compound  symmetry  case  theory  remark  magnetization M [μ_B/atom]
ramsdellite manganese dioxide  -  -  LDA  not the ground state  1.00
lithium iron(III) oxide  R-3m, no. 166  (11-20) slab, t_film = 5.6 Å  r2SCAN  -  1.14
RuCoNi  P21/m  -  vdW-DF  -  0.46
L12 Fe3Pt  Pm-3m  (111) surface, 4.2 Å film  PBEsol  -  2.21
FeB-type manganese monoboride  Pnma, no. 62  (001) slab, t_film = 8.1 Å  PBEsol  -  0.76
lacunar spinel GaMo4S8  F-43m, no. 216  (001) slab, t_film = 4.8 Å  PBEsol  -  0.03
bcc iron  -  (001) slab, t_film = 21.3 Å  PBE  -  2.42
Sn3Fe6SiGe2  P3m1, no. 156  -  PBEsol  -  0.67